Simulation summary

Calculations on Ge-Ge bond cleavage by F⁻ in the germanium cluster model GeH2(GeH3)-GeH3 in water (microsolvated by 6 extra waters, 1 mol/L etchant, direct reaction without forming an adduct, not the most favorable path found) with ωB97M-V/SMD//B3LYP-D4 (remark: this method missed its lab check; rough, as a constrained structure stands in for a saddle; ωB97M-V's barriers for Ge and SiGe are far above those from measured etch rates) yield a Gibbs energy barrier at 25 °C (largest rise from the reactants or any minimum reached first) of 149.4 kJ/mol.

Calculations on a C atom (in C7H9MgO3; bonded to H and 2 C; C-C 1.37 to 1.50 Å) of the adsorbed product of the step O-Mg(EtCp)* + O3 → O-Mg(EtCpO3)* (earlier: Mg(EtCp)2 binds at O-H and loses EtCp as EtCpH) on hydroxylated α-cristobalite SiO2(101) (single silanols, 4.9 OH/nm²) (areal coverage of 0.61 per square nanometer) with r2SCAN+rVV10 (remark: the product may have lower forms) yield a bond length C-H of 1.08 Å and a height above the adsorbate-free surface's top heavy atom of 2.1 Å.

Calculations on the band of the Al-Cl stretch of Cl bonded to Al (one mode per cell) at the reacting site before the step O-H* + O-AlCl2* → (O)2AlCl* + HCl (earlier: AlCl3 monomer binds at O-H and loses Cl as HCl) on amorphous InGaZnO4 with 6.9 OH per nm² (1.2 nm² cell) with DFT (PBEsol) (remark: not checked against measurements; one small patch, and a learned potential made the glass; other bonds also changed, which the equation doesn't show) yield an infrared intensity (per cell, field normal to the surface) of 39 km/mol.

With PBE0-D3(BJ)/SMD//B3LYP-D4, we obtain for the Si-O bond-breaking step in wet etching of SiO2 (modeled by the Si(OH)2F-OSi(OH)3 cluster) by liquid water (extra explicit H2O: 2, medium: pure water, mechanism: associative) (remark: this method missed its lab check) a Gibbs energy barrier at 25 °C (largest rise from the reactants or any minimum reached first) of 58.8 kJ/mol and a log10 of the Eyring rate per bond in s⁻¹ (25 °C, in pure water) of 2.5.